First-principles data

R-phase bismuth ferrite, point defect As_Fe, site fraction 1/8 by r2SCAN+rVV10 → total magnetic moment per cell 5 Bohr magnetons, max. atomic spin moment m_s 3.901 Bohr magnetons
Bi1 K1 Se1 Te1 in R3m, No. 160, point defect Sb_Se, site fraction 1/7 by r2SCAN+D3(BJ) → total magnetic moment per cell 0.902 Bohr magnetons, max. atomic spin moment m_s 0.282 Bohr magnetons
Al1 Mn1 P1 S6 Y3 in P1, No. 1, distant dopant pair by PBEsol (remark: not the ground state; doubtful: the moment doesn't fit the electron count, so bands are partly filled on this k-mesh) → total magnetic moment per cell 7.5 Bohr magnetons, max. atomic spin moment m_s 3.297 Bohr magnetons
rorisite (CaFCl) in P4/nmm, No. 129, point defect V_F^0, +1.2% biaxial strain in the (001) plane, 24-atom supercell by LDA → total magnetic moment per cell 1 Bohr magnetons, max. atomic spin moment m_s 0.259 Bohr magnetons